(010) monoclinic Sr<sub>3</sub>Au<sub>4</sub>Al<sub>2</sub> surface (C2/m, monoclinic), 4.6 Å thick film by HSE06 (remark: doubtful: it includes the strain energy of another functional's geometry) => surface energy γ 0.8 J/m2
(100) tetragonal Cs<sub>2</sub>CuAuCl<sub>2</sub>Br<sub>4</sub> surface (I4/mmm, tetragonal), 14.9 Å thick film by r²SCAN+D3(BJ)+SOC => surface energy γ 0.2 J/m2
FePd3 (R-3m), (11-20) surface, 8.2 Å film by r2SCAN => surface energy γ 1.8 J/m2
(100) orthorhombic SrMg<sub>2</sub>In<sub>6</sub> surface (Immm, orthorhombic), 6.7 Å thick film by WC (remark: doubtful: it includes the strain energy of another functional's geometry) => surface energy γ 0.7 J/m2
SrIr4Ga2Ge4 (I-42m), (001) surface, 13.4 Å film by HISS (remark: doubtful: it includes the strain energy of another functional's geometry) => surface energy γ 2.0 J/m2
cubic RbK₂P (Fm-3m), (110) face, 11.2 Å slab by MS1 (remark: doubtful: it includes the strain energy of another functional's geometry) => surface energy γ 0.3 J/m2
(010) orthorhombic V<sub>5</sub>Mn<sub>6</sub>Ge surface (Cmmm, orthorhombic), 12.0 Å thick film by r²SCAN+rVV10 (remark: doubtful: it includes the strain energy of another functional's geometry) => surface energy γ 2.6 J/m2
(101) tetragonal MgZrN<sub>2</sub> surface (I4<sub>1</sub>/amd, tetragonal), 16.0 Å thick film by PBEsol => surface energy γ 1.6 J/m2
(001) orthorhombic La<sub>3</sub>GeS<sub>2</sub> surface (Immm, orthorhombic), 6.3 Å thick film by r²SCAN+SOC => surface energy γ 0.9 J/m2
(11-20) trigonal HfZrC surface (P3m1, trigonal), 8.2 Å thick film by SevenNet-l3i5 (machine-learned potential) => surface energy γ 2.0 J/m2
(11-20) trigonal ordered Cs<sub>0.5</sub>K<sub>0.5</sub>ZnAs surface (P-3m1, trigonal), 8.4 Å thick film by PET-MAD-S 1.6 (machine-learned potential) => surface energy γ 0.4 J/m2
alpha-quartz SiO2 (P3221), (0001) surface, 5.5 Å film by r²SCAN+rVV10 (remark: doubtful: it includes the strain energy of another functional's geometry) => surface energy γ 2.7 J/m2; vs experiment: SiO2 (quartz, P3121): mean surface energy = 0.78 J/m² (powder)
(100) tetragonal WRhPtNi surface (I-4m2, tetragonal), 5.7 Å thick film by r2SCAN => surface energy γ 3.0 J/m2
(100) tetragonal YNbSn surface (P4/nmm, tetragonal), 10.4 Å thick film by PBEsol => surface energy γ 1.6 J/m2
(11-20) trigonal Al<sub>4</sub>N<sub>3</sub>P surface (P3m1, trigonal), 8.2 Å thick film by PET-MAD-S 1.6 (machine-learned potential) => surface energy γ 1.2 J/m2
TiW3N4 (Imm2), (100) surface, 5.7 Å film by HSE06 (remark: doubtful: it includes the strain energy of another functional's geometry) => surface energy γ 2.6 J/m2
MgGa2SiN4 (I-42m), (100) surface, 6.8 Å film by PET-OMAD-S (machine-learned potential) => surface energy γ 3.2 J/m2
(100) tetragonal AgCuSb surface (I4/mmm, tetragonal), 6.3 Å thick film by PBEsol => surface energy γ 0.8 J/m2
(11-20) hexagonal Na<sub>6</sub>AsBi surface (P-6m2, hexagonal), 13.1 Å thick film by r²SCAN+SOC (remark: doubtful: it includes the strain energy of another functional's geometry) => surface energy γ 0.4 J/m2
SrPd4Si4 (I4/m), (101) surface, 8.0 Å film by optB86b-vdW (remark: doubtful: it includes the strain energy of another functional's geometry) => surface energy γ 1.4 J/m2
(110) tetragonal CaMg<sub>2</sub>Y<sub>3</sub> surface (P4/mmm, tetragonal), 5.3 Å thick film by HSE06 (remark: doubtful: it includes the strain energy of another functional's geometry) => surface energy γ 0.8 J/m2
(11-20) rhombohedral MgTi<sub>3</sub>O<sub>6</sub> surface (R-3, rhombohedral), 5.2 Å thick film by LDA (remark: doubtful: it includes the strain energy of another functional's geometry) => surface energy γ 1.5 J/m2
(0001) hexagonal VPt<sub>3</sub> surface (P6<sub>3</sub>/mmc, hexagonal), 8.9 Å thick film by PBEsol => surface energy γ 1.9 J/m2
(110) cubic ScHfZn<sub>2</sub> surface (Fm-3m, cubic), 9.3 Å thick film by HSE06 (remark: doubtful: it includes the strain energy of another functional's geometry) => surface energy γ 1.6 J/m2